KCsCl in R3m (spin-orbit: if heavy) was studied in DFT (r2SCAN), where its r2SCAN resistivity of a square wire of width 8 nm at 300 K, including any spin-orbit correction equals 37.5 μΩ·cm.